| Compound | Space group | Theory | Calculated E_gap [eV] |
|---|---|---|---|
| MgBe4Se5 | Cmc21, orthorhombic | HSE06 | 4.2 |